Cs3NbTeS3 [R3m] by r2SCAN+rVV10 shifted to the HSE06 gap → photon energy hν at the 1 per micron onset of direct absorption 3.09 eV, calculated E_onset − E_g 0.02 eV, photon energy hν at the 10 per micron onset of direct absorption 3.20 eV, 589 nm absorption coefficient due to k-conserving transitions 0.00 per μm, ideal solar conversion efficiency of a 0.5 micron thick PV cell without phonon-assisted absorption 3.5 %
C10H14O2 [P21] by r2SCAN+rVV10 shifted to the HSE06 gap → photon energy hν at the 1 per micron onset of direct absorption 4.89 eV, calculated E_onset − E_g 0.00 eV, photon energy hν at the 10 per micron onset of direct absorption 4.89 eV, 589 nm absorption coefficient due to k-conserving transitions 0.00 per μm, ideal solar conversion efficiency of a 0.5 micron thick PV cell without phonon-assisted absorption 0.0 %